1. YCoC$_2$ [Amm2, no. 38], r²SCAN geometry, a < b < c setting: PBEsol + Boltzmann transport with a constant mean free path (remark: the same calculation in r2SCAN missed its lab check; the mean Hall coefficient's sign depends on the scattering that is assumed) ordinary R$_H$ (B ∥ a, B → 0, 295 K) 7.16 ×10⁻¹⁰ m³/C, ordinary Hall coefficient for B ∥ b and ω$_{cτ}$ ≪ 1 at 295 K (R$_H$ < 0 for electrons) 1.69 ×10⁻¹⁰ m³/C, low-field ordinary Hall coefficient R$_H$ at 295 K for B ∥ c -8.63 ×10⁻¹⁰ m³/C, low-field ordinary Hall constant at 295 K, averaged over field directions (positive if hole-like) 0.074 ×10⁻¹⁰ m³/C
2. a-InZnO (In:Zn = 1:3), metal atom (of those within 4 Å) whose 1s level changes most at interstitial H (charge +1): LAK ΔSCF on r2SCAN geometries (remark: not checked against measurements; a learned potential made the glass; without the cell's charged background, about 0.2 eV higher per unit of positive charge; some sites include a lasting rearrangement of the glass) Zn 2p BE shift vs. the defect-free film's Zn mean (average of 15 Zn sites) 0.20 eV, min. ΔBE(Zn 2p) (15 Zn sites, vs. mean Zn BE of the defect-free film) -0.37 eV, ΔBE(Zn 2p) relative to the Zn mean in the defect-free film (max of 15 Zn sites) 0.97 eV
3. the gas-phase dissociation GaBrI → GaBr + I: r2SCAN-D4//ωB97X-D3(BJ) (remark: not checked against measurements) D_0 1.18 eV
4. zinc and titanium co-doped zinc blende AlN, 12.5 at.% Zn and 12.5 at.% Ti on the cation sublattice, fully relaxed, single Al$_{36}$Zn$_6$Ti$_6$N$_{48}$ SQS: LDA (remark: not checked against measurements) relative energy (wurtzite phase = 0) 8.8 meV per formula unit
5. gas-phase dissociation AlHPh⁻ → AlH⁻ + Ph: ωB97M-V//ωB97X-D3(BJ) (remark: not checked against measurements) 0 K dissociation energy 3.50 eV
6. Si–N scission of a water-solvated silicon nitride cluster (SiF$_3$-N(SiH$_3$)$_2$) by H$_3$PO$_4$ in combination with the H$_3$O⁺ cation, reactants plus 3 explicit H2O, preformed etchant complex conc. 1 M, associative mechanism: LC-ωPBE-D3(BJ)/SMD//B3LYP-D4 (remark: this method missed its lab check) G(reactant complex) − G(separated reactants) at 25 °C 27.6 kJ mol⁻¹, Gibbs free energy of the first transition state (Si-O bond formation) relative to the separated reactants at 25 °C 31.4 kJ mol⁻¹, free energy of intermediate 1 (adduct) at 25 °C with respect to the separated reactants 14.4 kJ mol⁻¹, ΔG(separated reactants → TS2) at 25 °C (H transfer) 26.7 kJ mol⁻¹, Gibbs free energy of the second intermediate (adduct) relative to the separated reactants at 25 °C 7.7 kJ mol⁻¹, ΔG(TS3, Si–N cleavage) vs. separated reactants at 25 °C 28.1 kJ mol⁻¹
7. HfZrO$_4$ [Pc, no. 7], complex of a Ta atom occupying a Hf lattice site and a N atom occupying an O lattice site, polar orthorhombic phase, Hf and Zr in alternate (001) planes, charge 0, at a 4-fold site of O, C1 symmetry, local vibrational mode: the only one: RPBE at r2SCAN's lattice (remark: its lab check passed, but had no case like this; may lie within the host's longitudinal optical band) harmonic vibrational frequency 783 cm^-1
8. 4H-SiC [P6$_3$mc, no. 186], interstitial Ir, total magnetization (μB): 0 for q = +3, 1 for q = +2: r2SCAN (remark: one charge is never the lowest (negative U); such energies were too low in their lab check) E$_{em}$ for electron capture at q = +3 (vertical, if radiative) 1.38 eV, vertical optical transition energy for electron ionization at q = +2 2.18 eV, vertical photoluminescence energy for hole capture at charge +2 0.43 eV, Franck-Condon photoionization energy for hole release from charge +3 1.23 eV